When hydrogen interstitial in an ruthenium(0001)/amorphous Al2O3/ruthenium(0001) stack (3.1 Å inside the electrode from interface 1, 10.5×10¹³ per cm²) is calculated with PBEsol (remark: one site in one model), the Bader partial charge of H is -0.19 e.
We ran r2SCAN on an interstitial O2 molecule in 1:2:1 amorphous In-Ga-Zn oxide (ratio In:Ga:Zn) (at a site beside a void where it rests at charge 0 as a triplet O2 molecule, with O bonded to no metal, and O bonded to no metal) (remark: a learned potential made the glass; not checked against measurements, and a related check on crystals missed; one site in one model) and found that its effective electron correlation energy (U) is 0.28 eV.
We ran LDA on rutile TiO2 codoped with 2 Sc_Ti and 1 W_Ti per 8 f.u. (lowest arrangement found, stress-free, space group Imm2, the ideal rutile cell's axes a ≤ b) (remark: not checked against measurements; undoped rutile TiO2 comes out much too soft; includes local shifts around the defects) and found that its average polar displacement of Ti along a is 0.014 Å, its mean polar off-centring of titanium along the b axis is 0.014 Å and its mean Ti polar displacement along the c axis is 0.000 Å.
When wurtzite-type ZnO with cadmium substituted on 33.3% of the cation sites (stress-free, one quasi-random Zn32Cd16O48 cell) is calculated with r²SCAN+rVV10 (remark: not checked against measurements), the unit-cell edge length a is 3.349 Å and the lattice constant c is 5.346 Å.
When gaseous AsH2(OEt)⁻ (doublet, anion of: ethoxyarsine) is calculated with ωB97X-D3(BJ) (remark: the ion is at best metastable), the ZPE is 2.238 eV.
We ran r²SCAN+rVV10 on polar orthorhombic (Pca21) HfO2 with uncompensated vacancies on 1.56% of the O sites ((001) film at -2% biaxial strain, Hf32O63 cell) and found that its mean Bader net atomic charge on hafnium is 2.69 e and its mean Bader net atomic charge on oxygen is -1.36 e.
We ran r2SCAN on a W atom (bonded to 2 O at 2.18 to 2.22 Å and 10 W at 2.65 to 3.32 Å; in the electrode's outer plane) in a stack of a-HfO2 between tungsten (110) contacts (remark: one small model of the interface; the stack has a lower, rebuilt form) and found that its tungsten net charge from Bader partitioning of the ground-state density is 0.48 e.
We ran r²SCAN+rVV10 on monoclinic (P21/c) ZrO2 with Sr on 6.25% of the cation sites and compensating vacancies on 3.12% of the O sites, with the dopants filling adjacent cation planes in turn, normal to the polar phase's b axis (stress-free, Zr30Sr2O62 cell) (remark: not checked against measurements) and found that its BH is 149 GPa and its modulus of rigidity (Hill average) is 82 GPa.
When SiH3I adsorbed on C54-TiSi2(111) with Si termination is calculated with optB88-vdW//rev-vdW-DF2 (remark: the same calculation in rev-vdW-DF2 missed its lab check; a pose with a barely broken bond is lower; some starts fell apart, so it may be short-lived), the adsorption energy, with more negative values meaning stronger binding is -0.44 eV and the ΔEf (vs. SiH4(g), HI(g), H2(g)) is -1.11 eV.
When cyclo[CCH(O)CH2CH2CCHCH2CH](ads) + O(ads) → cyclo[CCH(O)CH2CH2CCHCHCH](ads) + OH(ads) on Rh(211) is calculated with harmonic transition-state theory on RPBE//rev-vdW-DF2, the log10 of the forward rate constant in s⁻¹ at 200 °C, per site at unit coverages is -1.7, the log10 of the forward rate constant in s⁻¹ at 300 °C, per site at unit coverages is 0.9, the log10 of the forward rate constant in s⁻¹ at 400 °C, per site at unit coverages is 2.7 and the log10 of the reverse reaction rate per site in s⁻¹ at unit coverages and 300 °C is -5.8.
We ran optB88-vdW//rev-vdW-DF2 on C2(ads) → 2 C(ads) on Pt(111) (remark: not checked against measurements) and found that its reaction energy for separately adsorbed reactants and products is -1.21 eV.
When an O atom (bonded to 1 Ga and 2 Zn; 2.63 Å from the defect) at interstitial H (charge -1; as H on metal; nearest metals In at 1.9 Å, In at 2.0 Å, Zn at 2.2 Å, Ga at 3.2 Å and Zn at 3.3 Å) in low-density amorphous InGaZnO4 (5.53 g/cm³) is calculated with r2SCAN (remark: not checked against measurements; a learned potential made the glass; usually not the lowest form at this charge; without the cell's charged background, about 0.2 eV higher per unit of positive charge; with the core hole its sign may differ), the initial-state O 1s core-level binding energy shift relative to the O average in the defect-free film is -0.38 eV and the initial-state ΔBE(O 1s) vs. the same atom without the defect is -0.09 eV.